First-principles data

r2SCAN+rVV10 gives rock-salt PbSe (shear strain of +6.75% between the [110] and [001] directions) an average nearest-neighbor distance ⟨dNN⟩ of 3.071 Å, a min. Se–1NN distance of 3.071 Å and a first-shell Se bond distance (max.) of 3.072 Å.
HSE06 predicts that PbH₂CdO₂Cl₂ [P3m1, no. 156] (remark: without LO-TO splitting) has a highest Γ-point phonon frequency of 3787 1/cm.
vdW-DF2 predicts that the manganese cadmium zinc oxide MnCdZnO₃ [P-3m1, no. 164] (in the MgCdZnO₃ lattice) has a total magnetic moment per atom of 0.8 Bohr magnetons per atom.
PET-MAD-S 1.6 (machine-learned potential) gives the potassium gallium tin sulfide KGaSnS₄ [I-4, no. 82] (biaxially strained by +1.5% in the (001) plane) an elastic strain energy of 1.690 meV/atom and an average in-plane normal stress (+ tensile, − compressive) of 0.633 GPa.
r2SCAN gives BaSr₃SbBr₅ [Imm2, no. 44] a mean atomic volume of 38 Å3/atom.
r2SCAN predicts that intermetallic ZnPt₅ [C2/m, no. 12] has an E_f of -0.2 eV/atom.
PBEsol gives intermetallic TiNbGaAl [Pmmm, no. 47] (biaxially strained by -1% in the (100) plane) a density of states N(E) averaged over approximately EF ± 0.2 eV of 0.566 states/eV per atom, a mean carrier speed at the Fermi energy of 4.753 10⁵ m/s, an elastic strain energy of 1.066 meV/atom and an average in-plane normal stress (+ tensile, − compressive) of -1.065 GPa.
SOGGA11 predicts that intermetallic Zr₅In [Cmmm, no. 65] has an E_f of -0.2 eV/atom.
HSE06 gives bct Si [I4/mmm, no. 139] (+1.5% strain along [001], no Poisson relaxation) a calculated E_gap of 0.7 eV. Measurements on unstrained Si (phase not stated) find a band gap of 1.12 eV (298 K, indirect, bulk).
PBEsol predicts that RbKAu2C4 [I4/mmm] has a one-third of the trace of the high-frequency dielectric tensor of 4.155, a static refractive index n(0) averaged over directions of 2.038 and an optical birefringence (extraordinary minus ordinary) of 0.944.
HISS predicts that RbAgH₂I₄ [I222, no. 23] has a mean atomic volume of 35 Å3/atom.
r2SCAN predicts that the strontium silver sulfide SrAg₂S₂ [P-3m1, no. 164] has a softest optical mode frequency at q = 0 (negative if unstable) of 64.49 1/cm.